r²SCAN gives polar orthorhombic (Pca21) HfO₂ with Ta on 6.25% of the cation sites and N on 3.12% of the anion sites (stress-free, one quasi-random Hf30Ta2O62N2 cell, uniform polarization reversal with oxygen crossing the cation planes, through Pbcm) (remark: the same calculation in r2SCAN+rVV10 missed its lab check; real films switch at far lower fields) an intrinsic switching field from the maximum slope of the energy path, forward of 18.3 MV/cm and an intrinsic coercive field from max. dE/dP along the path, backward switching of 18.2 MV/cm.
r2SCAN+rVV10 gives polar orthorhombic (Pca21) HfO2 with Sr on 3.12% of the cation sites and compensating vacancies on 1.56% of the O sites ((111) film at 0% biaxial strain, one quasi-random Hf31SrO63 cell, uniform polarization reversal with the polar and spacer layers swapping roles) (remark: this method missed its lab check; another path to the same state is lower; real films switch at far lower fields) an intrinsic switching field from the maximum slope of the energy path, forward of 15.4 MV/cm and an intrinsic coercive field from max. dE/dP along the path, backward switching of 13.5 MV/cm.
PBEsol predicts that polar orthorhombic (Pca21) ZrO2 with Al on 3.12% of the cation sites, Y on 3.12% of the cation sites and compensating vacancies on 1.56% of the O sites (stress-free, one quasi-random Zr30AlYO63 cell, uniform polarization reversal with the polar and spacer layers swapping roles) (remark: the same calculation in r2SCAN+rVV10 missed its lab check; real films switch at far lower fields) has an intrinsic switching field from the maximum slope of the energy path, forward of 7.2 MV/cm and an intrinsic coercive field from max. dE/dP along the path, backward switching of 4.0 MV/cm.
r2SCAN+rVV10 predicts that wurtzite ZnO with Li on 4.17% of the cation sites and In on 4.17% of the cation sites (stress-free, one quasi-random Zn44Li2In2O48 cell, uniform polarization reversal through the layered hexagonal structure) (remark: this method missed its lab check; real films switch at far lower fields) has an intrinsic switching field from the maximum slope of the energy path, forward of 14.6 MV/cm and an intrinsic coercive field from max. dE/dP along the path, backward switching of 14.2 MV/cm.